Cm ScAl3N4(010) [wurtzite (11-20)] on R-3m Ba3V2O8(0001) was studied in r2SCAN+rVV10, where its work of separation equals 0.903 J/m², its shortest distance across equals 1.88 Å and its interface dipole equals 2.25 eV.
Within r2SCAN, a-SiO₂ with a RuZr overlayer (remark: a learned potential made the glass) is found to have an effective work function of 3.74 eV, a work function of the parted electrode of 3.30 eV and a unrelaxed work of separation of 2.23 J/m².
the cubic Ca₃SnO(110)/cubic CsCl(110) interface was studied in r2SCAN+rVV10 with HSE06 band edges, where its valence offset (film less substrate) equals 5.99 eV and its conduction offset (film less substrate) equals -0.359 eV.
I-42d AgAlTe2(101) on R-3m Sb2Te3(0001) was studied in r2SCAN+rVV10 with HSE06 band edges, where its valence offset (film less substrate) equals -0.388 eV and its conduction offset (film less substrate) equals 1.36 eV.